{"formula": "TiTa₁₃C₇", "sg": "P3", "xc": "r²SCAN", "calculated band gap [eV]": 0.00}
{"formula": "Sc₂Ti₃O₉", "sg": "Cmc2₁", "xc": "HSE", "calculated band gap [eV]": 4.45}
{"formula": "In₄Te₂S", "sg": "Pnnm", "xc": "HSE", "calculated band gap [eV]": 0.33}
{"formula": "Bi₂P₃N₇", "sg": "P-42₁m", "xc": "r²SCAN", "calculated band gap [eV]": 2.49}
{"formula": "TlCu2SbS4", "sg": "Ama2", "xc": "HSE", "calculated band gap [eV]": 2.01}
{"formula": "CuC₂H₆SeCl", "sg": "P2₁/c", "xc": "HSE06+D3", "calculated band gap [eV]": 4.22}
{"formula": "Ge₄AsTe₄", "sg": "Cm", "xc": "HSE", "calculated band gap [eV]": 0.55}
{"formula": "In2Si2O7", "sg": "C2/m", "xc": "HSE", "calculated band gap [eV]": 4.72}